Calculated properties

compound & space group & system & functional & remark & result \\
\hline
rock-salt PbTe & Fm-3m & Te vacancy & DD-RSH-CAM & further charges may be stable & (0/2+) transition level above the valence band 0.68 eV; (0/2+) transition level below the conduction band 0.25 eV \\
Ag2Zn3F8 & C2/m & Zn on Ag's site & r2SCAN with HSE06 band edges & - & (0/+) donor level above the valence band 3.48 eV; (0/+) donor level below the conduction band 0.12 eV \\
valentinite (Sb$_{2}$O$_{3}$) & - & Cu at an interstitial site & r2SCAN with HSE06 band edges & - & (2+/3+) triple donor level above the valence band 0.02 eV \\
Sr$_{3}$Ga$_{3}$SbSi$_{2}$O$_{14}$ & P321 & vacancy on the Ga sublattice & HSE06 & - & (+/2+) double donor level above the valence band 1.27 eV; (3-/+) transition level above the valence band 2.43 eV; (3-/+) transition level below the conduction band 3.08 eV \\
LiBaAs & P-6m2 & Fe atom occupying a Li lattice site & DD-RSH-CAM & - & (0/+) donor level above the valence band 1.25 eV; (0/+) donor level below the conduction band 0.09 eV \\
Tl$_{3}$BSe$_{3}$ & P2$_{1}$/m & Si atom occupying a B lattice site & DD-RSH-CAM & further charges may be stable & (-/+) transition level above the valence band 0.81 eV; (-/+) transition level below the conduction band 0.50 eV \\
Ca5Bi3F & I4/mcm & O on Bi's site, site 8h at 0.34 0.84 0 & HSE06 & - & (0/+) donor level above the valence band 0.14 eV; (0/+) donor level below the conduction band 0.28 eV; (-/0) acceptor level above the valence band 0.42 eV; (-/0) acceptor level below the conduction band 0.00 eV \\
β-AgVO$_{3}$ & Cm & Mo atom occupying a vanadium lattice site, Wyckoff position 2a (0.42, 0, 0.64) & r2SCAN with HSE06 band edges & - & (0/+) donor level above the valence band 2.28 eV; (0/+) donor level below the conduction band 0.57 eV \\
θ-Al2O3 & C2/m & vacancy of O next to a vacancy of O & r²SCAN & at or just beyond a band edge in HSE06 & (2-/-) double acceptor level above the valence band 6.03 eV \\
Sr$_{3}$TeS$_{2}$ & Immm & interstitial Te & DD-RSH-CAM & - & (+/2+) double donor level above the valence band 0.33 eV; (0/+) donor level above the valence band 0.64 eV; (0/+) donor level below the conduction band 2.63 eV; (2-/0) transition level above the valence band 2.61 eV; (2-/0) transition level below the conduction band 0.66 eV \\
CsSnSe$_{3}$ & P-1 & P atom occupying a Se lattice site, atomic position 2i: 0.19, 0.62, 0.61 & HSE06 & - & (-/0) acceptor level above the valence band 1.44 eV; (-/0) acceptor level below the conduction band 0.45 eV \\
PdSe$_{2}$O$_{5}$ & C2/c & interstitial O & HSE06 & further charges may be stable & (-/0) acceptor level above the valence band 0.93 eV; (-/0) acceptor level below the conduction band 1.93 eV \\
CdSb-type ZnSb & - & H at an interstitial site & HSE06 & - & (-/+) transition level above the valence band 0.23 eV; (-/+) transition level below the conduction band 0.39 eV \\
zinc-blende InAs & F-43m & Ta atom occupying an In lattice site & DD-RSH-CAM & further charges may be stable & (+/2+) double donor level above the valence band 0.34 eV; (+/2+) double donor level below the conduction band 0.13 eV \\
2H-BaNiO3 & P63/mmc & La on Ba's site & r2SCAN with HSE06 band edges & further charges may be stable & (0/+) donor level above the valence band 2.41 eV; (0/+) donor level below the conduction band 0.84 eV \\
K6Si2O7 & P21/c & Si vacancy & HSE06 & - & (+/2+) double donor level above the valence band 0.35 eV \\